Simulation summary

With MACE-MPA-0 (machine-learned potential), we obtain for cubic CuGeAs (space group #216) an atomic volume of 18.5 Å3/atom. With DFT (LDA), we obtain for orthorhombic AlCaLiP2 (space group #47) (under biaxial strain of -1.5% in the (001) plane) (remark: doubtful: it relaxed to a cell whose proportions differ from the given one's by over 8%) a DOS within ~0.2 eV of EF of 0.469 states/eV per atom, a strain energy Es of 4.083 meV atom⁻¹ and a mean in-plane normal stress in the tension-positive convention of -1.137 GPa. Calculations on a 2D slab of VOBr with BLYP yield a DOS within ~0.2 eV of EF of 0.831 states/eV per atom, a spin polarisation in the vicinity of the Fermi level of 100 % and a maximum spin magnetic moment on a single atom of 1.872 μ_B. Calculations on tetragonal VCaSrO4 (space group #107) ([110], [001] shear strain component = +3%) with DFT (LDA) yield an average nearest-neighbour interatomic distance of 2.018 Å, a smallest first-neighbour distance of strontium of 2.342 Å and a d_max from Sr to its first coordination shell of 2.633 Å. With AM05, we obtain for monoclinic WNbSi4 (space group #12) (under biaxial strain of -3% in the (001) plane) a DOS within ~0.2 eV of EF of 0.268 states/eV per atom. Calculations on rhombohedral ordered Ge0.2Si0.8 (space group #160) (uniaxial [11-20] strain of +1.5%) with Tersoff (force field) yield a strain energy Es of 2.037 meV atom⁻¹ and a uniaxial stress σ (positive in tension) of 2.132 GPa. Calculations on BaSnF4 (space group P21) with DFT-PBE yield a theoretical min. direct gap of 4.269 eV. Calculations on MoSi2-type Au2Al with PET-OMat-S (machine-learned potential) yield an atomic volume of 16.7 Å3/atom. Calculations on monoclinic Ca2GeO4 (space group #14) with PBE+D3(BJ) (remark: doubtful) yield a hole conductivity effective mass (directional harmonic mean) of 5.848 m₀. With HSE06@PBE, we obtain for MgZnSi2N4 (space group P21) a theoretical min. direct gap of 5.312 eV. With rev-vdW-DF2, we obtain for orthorhombic ordered W0.5Mo0.5N (space group #44) a DOS within ~0.2 eV of EF of 0.420 states/eV per atom. Calculations on rock-salt InSb (space group #225) (uniaxial [111] strain of +1%) with PW91 (remark: doubtful: the k-mesh, or the interpolation on it, may be too coarse) yield a DOS within ~0.2 eV of EF of 0.618 states/eV per atom and a mean Fermi speed of 9.941 10⁵ m/s. Calculations on tetragonal Al5CuMoTa (space group #123) (under biaxial strain of -1% in the (001) plane) with DFT-r2SCAN yield an ε⊥ (normal to the (001) plane) of 0.484 %. Calculations on tetragonal SnBaO2Cl2 (space group #99) with DFT-PBEsol yield a theoretical density of 5.056 g/cm3, an average nearest-neighbour interatomic distance of 2.523 Å, a lattice parameter a of 3.908 Å, a lattice parameter c of 7.720 Å and an average Sn-site bond length (4 nearest neighbors) of 2.084 Å. Calculations on wurtzite AlP with r2SCAN+D4 yield a theoretical band gap Eg of 2.29 eV. When AlP (F-43m) is measured, the band gap is 2.5 eV (0 K). With PET-OMat-S (machine-learned potential), we obtain for rhombohedral NiCoVSi3 (space group #160) a GH of 68.92 GPa, an aggregate Young's modulus Y (VRH) of 180.8 GPa, an elastic constant C11 of 258.1 GPa, an elastic constant C12 of 110.8 GPa, an elastic constant C13 of 111.6 GPa and an elastic constant C33 of 258.9 GPa. Calculations on monoclinic ordered Mg0.25Cd0.5Zn0.25O (space group #6) with DFT-PBEsol yield a formation energy of -1.53 eV/atom. Calculations on triclinic Se5S (space group #1) with HSE06@PBE yield a theoretical min. direct gap of 1.970 eV. Calculations on HfZr2SnO8 (space group C222) with DFT-r2SCAN (remark: doubtful) yield a hole conductivity effective mass (directional harmonic mean) of 3.165 m₀. With DFT-PBEsol, we obtain for cubic AuAgPd2 (space group #225) an atomic volume of 15.7 Å3/atom. Calculations on orthorhombic GaScYN3 (space group #44) (under biaxial strain of +3% in the (001) plane) with DFT-PBEsol yield an atomic volume of 12.3 Å3/atom. With PET-OMAD-S (machine-learned potential), we obtain for TaNbSe3 (space group P21/m) (-3% uniaxial strain along [010]) a strain energy Es of 5.991 meV atom⁻¹ and a uniaxial stress σ (positive in tension) of -3.349 GPa. Calculations on Mo6SnS8 (space group R-3) (+0.8% uniaxial strain along [0001]) with DFT (LDA) (remark: doubtful) yield a DOS within ~0.4 eV of EF of 0.468 states/eV per atom. With DFT-PBE, we obtain for orthorhombic Sn2PbSrO6 (space group #31) an atomic volume of 13.9 Å3/atom.